At the r2SCAN meta-GGA level, ZnAg2Sc8 in C2/m shows an elastic constant (C44) of 48.9 GPa, an elastic constant (C55) of 25.3 GPa, an elastic constant (C66) of 44.3 GPa, an elastic constant (C15) of -2.8 GPa, an elastic constant (C25) of -0.4 GPa and an elastic constant (C35) of 3.0 GPa.
According to r2SCAN meta-GGA, Pt8Fe2V in C2/m has a shear modulus of 86.7 GPa, a Young's modulus of 232 GPa, a Poisson ratio of 0.34, a density of 17.7 g/cm³, a hydrostatic bulk modulus of 235 GPa and a universal anisotropy index of 0.61.
According to r2SCAN+rVV10, LiOH·H2O in C2/m has a shear modulus of 17.4 GPa, a Young's modulus of 45.3 GPa, a Poisson ratio of 0.31, a density of 1.59 g/cm³, a hydrostatic bulk modulus of 36.3 GPa and a universal anisotropy index of 0.99. In the lab, it shows a density of 1.51 g/cm³ (293 K).
At the r2SCAN meta-GGA level, In2SiO5 in Pnnm shows a r2SCAN gap without the coupling of 2.83 eV.
According to r2SCAN meta-GGA, SbAsO4 in P21/c has a mean Bader charge (Sb) of 2.12 e, a mean Bader charge (As) of 2.82 e and a mean Bader charge (O) of -1.24 e.
According to r2SCAN meta-GGA, KCsCN2 in Cm has an energy of formation of -0.54 eV per atom.
According to r2SCAN+U, Mn2NiTl3Cl9 in P-3m1 has a volume of 24.4 Å³ per atom.
At the r2SCAN meta-GGA level, PtSrSbO6 in P312 shows an electrons per atom (filled shells, Pt 5d) of 7.3, a band centre from the Fermi level (filled shells, Pt 5d) of -4.23 eV, an electrons per atom (filled shells, Sb 5s) of 0.7, a band centre from the Fermi level (filled shells, Sb 5s) of -7.99 eV, an electrons per atom (filled shells, Sb 5p) of 1.0 and a band centre from the Fermi level (filled shells, Sb 5p) of -4.93 eV.